K2SnTeO6 (R3), temperature: 300
functional: Boltzmann equation in the hybrid HSE06
average lattice thermal conductivity at 300 K from the Boltzmann transport equation (HSE06): 5.39 W/(m K)
phonon thermal conductivity κ_ph at 300 K in the direction of poorest heat conduction, calculated with HSE06: 2.31 W/(m K)
HSE06 anisotropy ratio (max/min) of the lattice thermal conductivity at 300 K: 3
HSE06 average phonon linewidth-to-frequency ratio at 300 K: 1.8 %
wave-like tunneling fraction of κ_L at 300 K from the Boltzmann transport equation with HSE06: 3.56 %

KGa5SnP6 (R3m), temperature: 300
functional: Boltzmann equation in the hybrid HSE06
average lattice thermal conductivity at 300 K from the Boltzmann transport equation (HSE06): 13.17 W/(m K)
phonon thermal conductivity κ_ph at 300 K in the direction of poorest heat conduction, calculated with HSE06: 2.82 W/(m K)
HSE06 anisotropy ratio (max/min) of the lattice thermal conductivity at 300 K: 6.5
HSE06 average phonon linewidth-to-frequency ratio at 300 K: 0.6 %
wave-like tunneling fraction of κ_L at 300 K from the Boltzmann transport equation with HSE06: 0.71 %

RbLaSiO4 (P212121), temperature: 300
functional: Boltzmann equation in the hybrid HSE06
average lattice thermal conductivity at 300 K from the Boltzmann transport equation (HSE06): 1.67 W/(m K)
κ_L along the lowest-κ direction at 300 K (HSE06, BTE): 1.45 W/(m K)
ratio of largest to smallest principal lattice thermal conductivity at 300 K from the phonon Boltzmann equation at the HSE06 level: 1.27
mean relative phonon linewidth at 300 K (BTE, HSE06): 2.50 %
wave-like tunneling fraction of κ_L at 300 K from the Boltzmann transport equation with HSE06: 20.00 %

Pt2SiS6 (P-31m), temperature: 300
functional: Boltzmann equation in the hybrid HSE06+D3
average lattice thermal conductivity at 300 K from the Boltzmann transport equation (HSE06): 48.25 W/(m K)
κ_L along the lowest-κ direction at 300 K (HSE06, BTE): 5.97 W/(m K)
ratio of largest to smallest principal lattice thermal conductivity at 300 K from the phonon Boltzmann equation at the HSE06 level: 11.62
mean relative phonon linewidth at 300 K (BTE, HSE06): 0.27 %
wave-like tunneling fraction of κ_L at 300 K from the Boltzmann transport equation with HSE06: 0.19 %

CuAu-type InGaAs2, temperature: 300
functional: Boltzmann equation in the hybrid HSE06
average lattice thermal conductivity at 300 K from the Boltzmann transport equation (HSE06): 21.52 W/(m K)
κ_L along the lowest-κ direction at 300 K (HSE06, BTE): 19.34 W/(m K)
ratio of largest to smallest principal lattice thermal conductivity at 300 K from the phonon Boltzmann equation at the HSE06 level: 1.17
mean relative phonon linewidth at 300 K (BTE, HSE06): 0.78 %
wave-like tunneling fraction of κ_L at 300 K from the Boltzmann transport equation with HSE06: 0.24 %
expt.: In0.5Ga0.5As (alloy, F-43m): thermal conductivity = 0.05 W/(cm K) (polycrystal, lattice part, minimum of the alloy series)

CaZr2Ge2O6(BO3)2 (R-3), temperature: 300
functional: Boltzmann equation in the hybrid HSE06
average lattice thermal conductivity at 300 K from the Boltzmann transport equation (HSE06): 7.87 W/(m K)
phonon thermal conductivity κ_ph at 300 K in the direction of poorest heat conduction, calculated with HSE06: 4.30 W/(m K)
ratio of largest to smallest principal lattice thermal conductivity at 300 K from the phonon Boltzmann equation at the HSE06 level: 2.25
mean relative phonon linewidth at 300 K (BTE, HSE06): 1.40 %
wave-like tunneling fraction of κ_L at 300 K from the Boltzmann transport equation with HSE06: 5.96 %

AlN, temperature: 300
functional: Boltzmann equation in the hybrid HSE06
average lattice thermal conductivity at 300 K from the Boltzmann transport equation (HSE06): 333.15 W/(m K)
κ_L along the lowest-κ direction at 300 K (HSE06, BTE): 312.25 W/(m K)
ratio of largest to smallest principal lattice thermal conductivity at 300 K from the phonon Boltzmann equation at the HSE06 level: 1.10
mean relative phonon linewidth at 300 K (BTE, HSE06): 0.20 %
wave-like tunneling fraction of κ_L at 300 K from the Boltzmann transport equation with HSE06: 0.00 %
expt.: thermal conductivity = 285 W/(m K) (300 K)

Al2CS (I-42d), temperature: 300
functional: Boltzmann equation in the hybrid HSE06
average lattice thermal conductivity at 300 K from the Boltzmann transport equation (HSE06): 62.62 W/(m K)
κ_L along the lowest-κ direction at 300 K (HSE06, BTE): 60.30 W/(m K)
ratio of largest to smallest principal lattice thermal conductivity at 300 K from the phonon Boltzmann equation at the HSE06 level: 1.12
mean relative phonon linewidth at 300 K (BTE, HSE06): 0.30 %